DFT results

Q: What does r2SCAN+rVV10 give for an amorphous solid of 80.5% In2O3, 16.5% SnO2, 3.1% ZnO by moles (remark: a learned potential made the glass)?
A: The cv (harmonic, 100 K) is 0.164 kJ/(kg K), the cv (harmonic, 150 K) is 0.237 kJ/(kg K), the cv (harmonic, 200 K) is 0.293 kJ/(kg K), the cv (harmonic, 250 K) is 0.333 kJ/(kg K), the cv (harmonic, 300 K) is 0.362 kJ/(kg K) and the cv (harmonic, 400 K) is 0.397 kJ/(kg K).

Q: What does r2SCAN+rVV10 give for amorphous SiBC:H (30 at.% Si, 6 at.% B, 50 at.% C and 14 at.% H, mass density 2.181 g cm⁻³) (remark: a learned potential made the glass)?
A: The cv (harmonic, 500 K) is 1.18 kJ/(kg K) and the cv (harmonic, 600 K) is 1.28 kJ/(kg K).